Calculations on the reaction Ru(acac)3* → Ru(CH3C(O)CHC(CH2)O)(acac)2* + H* on Ru(0001) precovered with 5.0 O per nm² (1.59 nm² cell, acac: acetylacetonate) with optB88-vdW//rev-vdW-DF2 (remark: the same calculation in rev-vdW-DF2 missed its lab check on clean surfaces' barriers) yield an activation barrier from the adsorbed reactant of 0.19 eV and an energy of the transition state less that on the clean surface, both relative to the gas of 0.54 eV.